According to r2SCAN, a (10$\bar{1}$0)-oriented FeTaGe surface (space group P$\bar{6}$2m) (5.4 Å thick) has a near-Fermi-level density of states (DOS, window half-width ≈ 0.2 eV) of 0.602 states/eV per atom, a degree of spin polarisation around E$_F$ of -27.25 % and a maximum spin magnetic moment on a single atom of 2.882 Bohr magnetons.